Simulation summary

With PET-OMat-S (machine-learned potential), we obtain for Pb4Sn2SeSTe4 [Cm] (remark: doubtful: the cell and its end members may not have kept one structure) an energy of mixing ΔE_mix (reference states: Pb2SnSeTe2 and Pb2SnSTe2, both in space group Cm) of 0.700 meV/atom.